Computed values

formula  case  theory  remark  base-10 logarithm of the uptake rate on Mo(110) relative to SiO2 at 150 °C  base-10 logarithm of the uptake rate on Mo(110) relative to SiO2 at 250 °C
Mo(110) (clean) vs. a-SiO2 (4.1 OH nm⁻²)  initial uptake of HfCl4 after the inhibitor 3-hexyne (100 Pa; a layer with a one-molecule gap in each cell wherever it stays), p_precursor = 10 Pa  transition-state theory on optB88-vdW//r2SCAN+rVV10 (no better than guessing on published processes)  r2SCAN+rVV10 missed its lab check on sticking probabilities; first steps on ideal surfaces, not a film's selectivity; one patch of a glass that a learned potential made; the slab has a lower form; this approach missed its lab check on selectivity; uptake on Mo(110) is rough  -2.7  -2.9